According to r²SCAN, Sr2CaIrS6 [P21/c] has a compression modulus of 57 GPa.
According to PET-OMat-S (machine-learned potential), Nb7Cu intermetallic [I4/mmm, No. 139] has a single-crystal elastic constant C44 of 13.17 GPa, a ν_H of 0.429, a longitudinal wave velocity of the polycrystalline aggregate of 4.777 km/s, a transverse sound velocity v_t of the polycrystalline aggregate of 1.687 km/s and a Debye temperature from elastic constants of 219.1 K.
At the PET-OMat-S (machine-learned potential) level, strontium platinum hydride (SrPtH4) [Immm, No. 71] shows a compression modulus of 38 GPa.
At the SevenNet-l3i5 (machine-learned potential) level, copper mercury tin sulfide (Cu2HgSnS4) [Aem2, No. 39] shows an average volume per atom of 22 Å³ per atom.